Simulation summary

Formula & Space group & Method & E_f [eV atom⁻¹] \\
\hline
K2AsOF5 & I4mm & DFT (r2SCAN) & -2.54 \\
PmAgCr₂O₈ & I4̄m2 & DFT (r2SCAN) & -2.10 \\